First-principles data

formula	symmetry	case	theory	remark	result
CTi2O6	C2, No. 5	-	revPBE	-	hole conductivity effective mass (directional harmonic mean) 3.506 m_e
GeSe (germanium(II) selenide)	-	2D sheet, +0.8% in-plane biaxial strain	DFT-PBEsol	-	hole conductivity effective mass (directional harmonic mean) 0.145 m_e; E_strain 0.961 meV atom⁻¹; average in-plane stress σ2D (+ tensile, − compressive) 0.542 N/m
Ga2AlAs3	Imm2	-2% biaxial strain in the (001) plane	GLLB-SC	-	hole conductivity effective mass (directional harmonic mean) 0.179 m_e
zinc-blende aluminium arsenide	-	-	DFT-PBE	-	hole conductivity effective mass (directional harmonic mean) 0.225 m_e
ordered Se1.5S5.5As	P-1, No. 2	+0.8% [001] uniaxial strain	PBE+D3(BJ)	-	hole conductivity effective mass (directional harmonic mean) 1.553 m_e; E_strain 0.122 meV atom⁻¹; uniaxial stress (tension positive) 0.247 GPa
ordered Sn0.5Ge2.5N4	R-3m, No. 166	+2% [1-100] uniaxial strain	DFT-PBEsol	doubtful	hole conductivity effective mass (directional harmonic mean) 0.804 m_e
alpha-cristobalite silicon(IV) oxide	P4_12_12, No. 92	-1.2% [100] uniaxial strain	DFT-PBEsol	-	hole conductivity effective mass (directional harmonic mean) 1.847 m_e; E_strain 0.593 meV atom⁻¹; uniaxial stress (tension positive) -0.573 GPa
PbHgTe2 (lead mercury telluride)	R3m, No. 160	+1.2% biaxial strain parallel to (0001)	DFT (LDA)	-	hole conductivity effective mass (directional harmonic mean) 0.420 m_e
WO3 (tungstia)	Cmcm, No. 63	-3% [100] uniaxial strain, lateral dimensions fixed	DFT-PBE	doubtful	hole conductivity effective mass (directional harmonic mean) 1.642 m_e
Al2Ga3InP2As4	P1, No. 1	-1% [100] uniaxial strain	DFT-PBEsol	-	hole conductivity effective mass (directional harmonic mean) 0.179 m_e; E_strain 0.765 meV atom⁻¹; uniaxial stress (tension positive) -1.076 GPa
MgGe2Sn3O6	P4mm	on the lattice of MgCd2Sn3O6	rev-vdW-DF2	-	hole conductivity effective mass (directional harmonic mean) 1.938 m_e
alpha-trisilicon tetranitride	-	+1.6% biaxial strain parallel to (0001)	GFN1-xTB (tight binding)	doubtful	hole conductivity effective mass (directional harmonic mean) 2.530 m_e